First-principles data

* B7As3Bi4 [R3m, #160]: PET-OMAD-S (machine-learned potential) ΔEf 0.56 eV atom⁻¹
* CoVHfSi2 [I-4m2, #119]: MACE-MPA-0 (machine-learned potential) (remark: without LO-TO splitting) highest phonon wavenumber at q = 0 (without LO–TO splitting) 563 cm^-1
* NaLi2CrO4 [I-42m], at 10 GPa: SCAN total magnetic moment per atom 0.12 μB/atom
* PtCuO2 [R-3m]: PBEsol density of states within about 0.2 eV of the Fermi energy 0.836 states/eV per atom
* Ag5Ca4Sr [P4/mmm, #123]: PBEsol lowest optical phonon frequency at Γ (imaginary shown as negative) 35.32 cm^-1
* Hf2ZnSnO6 [R3, #146]: MS2 me* 1.22 mₑ
* C2H4N2S2 [P21/c, #14], at 2 GPa: HSE06+D3(BJ) theoretical band gap Eg 3.21 eV
* VZrS3Se [Pm, #6], -1.5% uniaxial strain along [010]: rVV10 density of states within about 0.2 eV of the Fermi energy 0.474 states/eV per atom, degree of spin polarisation around EF 84.52 %, largest single-site spin moment (m_max) 1.060 Bohr magnetons, ΔE vs. the undeformed cell 1.581 meV atom⁻¹, uniaxial normal stress (compression negative) -1.651 GPa
* RuY [Pm-3m, #221], -2.25% uniaxial strain along [111], other dimensions held: PBEsol density of states within about 0.2 eV of the Fermi energy 0.827 states/eV per atom, average Fermi velocity 5.693 10⁵ m/s, ΔE vs. the undeformed cell 5.501 meV atom⁻¹, uniaxial normal stress (compression negative) -4.216 GPa
* HgMoIr2 [P4/mmm]: HSE06 lowest optical phonon frequency at Γ (imaginary shown as negative) 69.67 cm^-1
* Sn2Cd5S7 [C2/m, #12], at 2 GPa: LDA density of states within about 0.4 eV of the Fermi energy 0.115 states/eV per atom
* C4H7I2NS2 [Cc], at 10 GPa: mBJ theoretical lowest direct bandgap 2.629 eV
* PbInCa [P63/mmc, #194], at 2 GPa: PBEsol average volume per atom 26.6 A^3/atom
* pyrite-type GeN2: r2SCAN optical absorption threshold at 10 per micron 3.970 eV, optical reflectivity at a wavelength of 589 nm 20.40 %, n(589 nm) 2.648, extinction coefficient κ (λ = 589 nm) 0.000, n(193 nm) 3.293, extinction coefficient κ (λ = 193 nm) 1.514
* PbVO2 [R-3m, #166]: LDA total magnetic moment per atom 0.44 μB/atom
* Ag7Nb [Fm-3m, #225]: HISS (remark: doubtful: the cells may be in different spin or electronic states, so their differences needn't come from the stated change) second-order elastic constant C11 111.0 GPa, second-order elastic constant C12 95.42 GPa, second-order elastic constant C44 -11.99 GPa
* Bi2Ru [Pnnm, #58]: PET-OMat-S (machine-learned potential) Voigt–Reuss–Hill shear modulus 52.04 GPa, Hill-averaged Young's modulus 131.1 GPa, energy relative to the C2/m phase -23.57 meV atom⁻¹, Poisson's ratio (Hill) 0.259, longitudinal sound speed in the polycrystalline material 3.709 km/s, polycrystalline transverse sound velocity 2.115 km/s
* ZrGeW2Si2 [Amm2, #38]: HSE06 density of states within about 0.2 eV of the Fermi energy 0.336 states/eV per atom
* HfTa2SiC4 [P3m1, #156]: r2SCAN bulk modulus B 192 GPa
* Co2TiZr2Si3 [Cmc21, #36], +1% biaxial strain in the (001) plane: HISS average volume per atom 14.7 A^3/atom
* Cu3RuMg4 [P4/mmm, #123]: HSE06 lowest optical phonon frequency at Γ (imaginary shown as negative) 63.39 cm^-1
* RuLi2O3 [C2/c, #15], C2 order with 56% unlike pairs: PBEsol total magnetic moment per atom 0.18 μB/atom
* Al5Co4Ru [P4/mmm, #123]: BEEF-vdW ΔEf -0.61 eV atom⁻¹
* Mn4WHf [F-43m, #216]: SevenNet-l3i5 (machine-learned potential) Voigt–Reuss–Hill shear modulus 31.49 GPa, Hill-averaged Young's modulus 90.33 GPa, second-order elastic constant C11 276.8 GPa, second-order elastic constant C12 204.5 GPa, second-order elastic constant C44 28.73 GPa, Poisson's ratio (Hill) 0.434